DFT results

Ti2V3Cr (R-3m, No. 166) by HSE06 hybrid DFT (remark: without LO-TO splitting) => ω_max(Γ) 303 cm^-1
NbVN2 (Pmm2, No. 25), (2,2) superlattice by DFT (PBEsol) (remark: doubtful) => electrical resistivity at 300 K 39 uOhm cm